crystal; case; method; remark; result
Al2O3/Al0.25Ga0.75N(0001) interface with a nearby oxygen vacancy; depth 3.2 Å in a-Al2O3 from interface 2 with the N face (000-1) of Al0.25Ga0.75N, site with 3 Al neighbours; HISS; "one site in one model; includes a wider rearrangement of the stack; not converged with the cell's size; a lower structure may be missing; the same calculation in HSE06 missed its lab check"; thermodynamic charge-state transition energy (+2/+1) from the valence band top of Al0.25Ga0.75N 3.40 eV
V_N near the Si3N4/Al0.25Ga0.75N interface on the polar faces of Al0.25Ga0.75N; Al0.25Ga0.75N side of interface 2, the N-face (000-1) of Al0.25Ga0.75N facing Si3N4, 5.8 Å in, 2 Al and 2 Ga neighbours; TASK; "one site in one model; the same calculation in HSE06 missed its lab check"; "thermodynamic charge-state transition energy (+3/+2) from the valence band top of Al0.25Ga0.75N 0.38 eV; thermodynamic charge-state transition energy (+2/+1) from the valence band top of Al0.25Ga0.75N 0.35 eV; thermodynamic charge-state transition energy (+1/0) from the valence band top of Al0.25Ga0.75N 3.30 eV"